DFT results

compound, case, functional, remark, result
amorphous In-Ga-Zn oxide (In:Ga:Zn = 2:1:1), "O atom (bonded to 4 In; 3.69 Å from the defect) at interstitial H (charge -1; as a hydroxyl; nearest metals In at 2.8 Å, In at 2.8 Å, In at 2.9 Å, In at 3.0 Å and In at 3.1 Å)", LAK on r2SCAN geometries, "such values missed their lab check; a learned potential made the glass; it may ionize in a larger cell; metals trap two of the electrons, and in HSE06 such forms are almost never as stable as charge +1; includes a lasting rearrangement of the glass", quadrupole coupling C_Q of ¹⁷O -1.58 MHz
OH-terminated a-WO₃ (4.1 OH/nm²) as a model for tungsten native oxide, "(cyclopentadienyl)trimethoxohafnium adsorbed, 1.46 nm² of surface per supercell", r2SCAN+rVV10, a structure isn't fully relaxed; one patch of a glass that a learned potential made; the adsorbed molecule has a nearly broken bond, "change in the cell's dipole moment on adsorption (positive if its positive end points outward) 0.93 e Å; zero-point correction to the adsorption energy 0.12 eV; harmonic entropy of adsorption (250 °C, 1 bar) -286 J/(mol K)"